When Ca3MgNi14 (space group R3m) is calculated with r²SCAN, the Ni–Ni nearest-neighbor distance is 2.39 Å, the minimum magnesium–nickel bond distance d_min is 2.78 Å and the minimum calcium–nickel bond distance d_min is 2.82 Å.

When BaRuO4Cl (space group #2) is calculated with r²SCAN, the minimum ruthenium–oxygen bond distance d_min is 1.70 Å, the minimum barium–oxygen bond distance d_min is 2.76 Å and the minimum barium–chlorine bond distance d_min is 3.06 Å.

When La4Ni2Sn5 (space group #12) is calculated with r²SCAN, the minimum nickel–tin bond distance d_min is 2.62 Å and the minimum lanthanum–tin bond distance d_min is 3.23 Å.

We ran r²SCAN on La2Ta2O5Se2 (space group #139) and found that its minimum tantalum–oxygen bond distance d_min is 1.89 Å, its minimum lanthanum–oxygen bond distance d_min is 2.59 Å and its minimum tantalum–selenium bond distance d_min is 2.82 Å.

We ran r²SCAN+U+rVV10 on FePdBr7 (space group Pc) and found that its minimum iron–bromine bond distance d_min is 2.32 Å and its minimum palladium–bromine bond distance d_min is 2.40 Å.

When AgAuZn (space group #8) is calculated with r²SCAN, the minimum gold–zinc bond distance d_min is 2.72 Å, the minimum silver–zinc bond distance d_min is 2.75 Å and the Ag–Ag nearest-neighbor distance is 2.78 Å.

We ran r²SCAN on CaPdCuAs2 (space group #119) and found that its As–As nearest-neighbor distance is 2.48 Å, its minimum copper–arsenic bond distance d_min is 2.50 Å, its minimum palladium–arsenic bond distance d_min is 2.50 Å and its minimum calcium–arsenic bond distance d_min is 3.21 Å.

When Li2CuPuCl8 (space group #2) is calculated with r²SCAN+rVV10, the minimum copper–chlorine bond distance d_min is 2.30 Å, the minimum lithium–chlorine bond distance d_min is 2.44 Å and the minimum plutonium–chlorine bond distance d_min is 2.57 Å.